Compound & Symmetry & Case & Functional & Lowest optical-branch frequency at the BZ center (negative for an imaginary mode) [cm⁻¹] \\
\hline
orthorhombic VMoSi$_4$ & F222 & - & MACE-MPA-0 (machine-learned potential) & 174.3 \\
PaIr3 & Pm-3m & -2.4% biaxial strain in the (001) plane & GGA-PBEsol & 129.0 \\
FeAs & P63/mmc & on the lattice of FeSb & MACE-MPA-0 (machine-learned potential) & 53.92 \\
rhombohedral RhPt & R-3m & - & GGA-PBE & 117.9 \\